With r2SCAN+rVV10, we obtain for MgCr₂Te₄ [Fd3̄m] an energy of formation of -0.60 eV per atom. Calculations on ZrTlB [P6₃/mmc] with r2SCAN yield an energy of formation of -0.51 eV per atom. Calculations on PrMnCo4 [F-43m] with r2SCAN yield an energy of formation of 0.04 eV per atom. Calculations on MnNiGa₂ [I4/mmm] with r2SCAN yield an energy of formation of -0.24 eV per atom.